- RhTi<sub>3</sub>Hf<sub>2</sub> (#166), neutral Hf vacancy defect (VHf), simulation box of 24 atoms: GAM electronic density of states near the Fermi level (within about 0.4 eV) 1.382 states/eV per atom
- GdNbO4 (I41/a): r²SCAN net magnetization 1.17 μB per atom
- Be<sub>2</sub>MgSe<sub>3</sub> (#9), (010) face, 5.8 Å slab: LDA theoretical E<sub>g</sub> 2.67 eV
- Au<sub>2</sub>La (#74): r²SCAN cell parameter a 4.725 Å, cell length b 7.412 Å, unit-cell edge length c 8.302 Å, theoretical density 12.17 g cm⁻³, mean nearest-neighbour distance 2.930 Å, smallest interatomic separation 2.748 Å
- Bi<sub>5</sub>Ba<sub>8</sub>Te (#82), Sb-on-Bi substitution (SbBi) (site 2 of 2), 1/10 substitution: r²SCAN cell parameter a 10.64 Å, unit-cell edge length c 10.64 Å, average nearest-neighbor distance at the 8-coordinate dopant site 3.655 Å, per-atom volume change ΔV/V<sub>0</sub> -0.360 %
- Sc3Hf2ZrN6 (C2/m), (010) surface, 14.3 Å film: optB88-vdW work function φ 3.05 eV
- Bi<sub>2</sub>CaSr<sub>4</sub>O<sub>2</sub> (#123): GGA-PBEsol effective mass of electrons 0.14 m_e
- HfSe<sub>3</sub> (#11), Co-on-Se substitution (CoSe) (site 1 of 3), 1/24 substitution: DD-PBE0 theoretical E<sub>gap</sub> (HOMO-LUMO) 0.000 eV, total spin magnetic moment of the cell 3 μ_B, maximum spin magnetic moment on a single atom 1.846 μ_B
- In3Ga3N5As (P3m1): LDA theoretical E<sub>gap</sub> (HOMO-LUMO) 0.000 eV
- Pd<sub>2</sub>HfSi<sub>2</sub> (#139), (100) face, 5.8 Å slab: HSE06 (remark: doubtful: it includes the strain energy of another functional's geometry) surface energy σ 1.86 J/m^2
- NiPd<sub>3</sub>Se<sub>4</sub> (#84), Cr-on-Pd substitution (CrPd) (site 1 of 2), 1/12 substitution: HSE06 (remark: doubtful: the average over energy may be far from the value at the Fermi level itself, and can even change the other way) electronic density of states near the Fermi level (within about 0.4 eV) 0.034 states/eV per atom, spin polarization near the Fermi level 11.35 %
- D022 Al<sub>3</sub>Nb (#139), (100) face, 9.6 Å slab: r²SCAN electronic density of states near the Fermi level (within about 0.2 eV) 0.410 states/eV per atom
- MgLaNiAl (Cmc21): HSE06 electronic density of states near the Fermi level (within about 0.2 eV) 0.301 states/eV per atom
- ordered Hf<sub>0.8</sub>Zr<sub>0.2</sub>Se<sub>2</sub> (#12), nanosheet, layer count 1: HSE06+D3 IP 6.12 eV
- Sn<sub>2</sub>AuPd<sub>8</sub> (#12), (100) face, 13.3 Å slab: LDA work function φ 4.72 eV
- AgPSe (#62): GGA-PBEsol cell volume per atom 22.0 Å3/atom
- Zr8C3N2 (C2/m), (110) surface, 16.7 Å film: r²SCAN mean nearest-neighbour distance 2.237 Å, slab thickness between the outermost nuclei 15.29 Å, smallest interatomic separation 2.116 Å
- Fe2P-type Pd<sub>2</sub>Si, Re-on-Si substitution (ReSi) (site 2 of 2), Re doping level: 11.1%: HSE12s electronic density of states near the Fermi level (within about 0.4 eV) 0.235 states/eV per atom
- Co<sub>7</sub>Ta<sub>6</sub> mu phase, (10-11) face, 4.1 Å slab: GGA-PBEsol work function φ 4.21 eV
- LaIr2Ge2 (P4/nmm), (100) surface, 6.4 Å film: r²SCAN work function φ 3.91 eV
- BeAg2Cl4 (I-42m): GGA-PBEsol effective mass of electrons 0.38 m_e
- Sn<sub>4</sub>Ni<sub>2</sub>Pd (#12): PET-OMat-S (machine-learned potential) formation energy -0.31 eV/atom
- Al<sub>2</sub>GeS (#122), (110) face, 5.9 Å slab: GGA-PBEsol work function φ 4.88 eV
- IrRu<sub>4</sub>Sc<sub>6</sub> (#44): r²SCAN theoretical density 7.390 g cm⁻³, mean nearest-neighbour distance 2.721 Å, cell parameter a 4.544 Å, cell length b 6.365 Å, unit-cell edge length c 13.46 Å, average distance between Ir and its 8 nearest neighbours 2.770 Å
- KAlC2O6 (R-3), N substituting for O, 4.17% N: TASK theoretical E<sub>gap</sub> (HOMO-LUMO) 2.878 eV
- Mo<sub>2</sub>CaO<sub>4</sub> (#74): HISS theoretical widest band gap in the vicinity of the Fermi level 3.452 eV, theoretical E<sub>gap</sub> (HOMO-LUMO) 3.452 eV, maximum spin magnetic moment on a single atom 1.902 μ_B
- HfS2Cl2, I substituting for Cl in a sheet, 1 in 12: HSE03 theoretical widest band gap in the vicinity of the Fermi level 2.517 eV, theoretical E<sub>gap</sub> (HOMO-LUMO) 2.517 eV
- scheelite WCaO<sub>4</sub>, Mn-on-Ca substitution (MnCa), Mn doping level: 25%: r²SCAN+rVV10 total spin magnetic moment of the cell 5 μ_B, maximum spin magnetic moment on a single atom 4.583 μ_B
- Co<sub>2</sub>SrC<sub>2</sub> (#139): AM05 electronic density of states near the Fermi level (within about 0.4 eV) 0.308 states/eV per atom
- In<sub>2</sub>IrBa (#63), (001) face, 12.1 Å slab: BEEF-vdW electronic density of states near the Fermi level (within about 0.2 eV) 0.604 states/eV per atom
- CuNb<sub>2</sub> (#140), (100) face, 12.5 Å slab: r²SCAN theoretical E<sub>g</sub> 0.00 eV
- Sr3V2O8 (R-3m), Al substituting for V, 12.5% Al: r²SCAN (remark: doubtful: the cell's symmetry or starting geometry may have kept it from a lower structure) maximum spin magnetic moment on a single atom 0.425 μ_B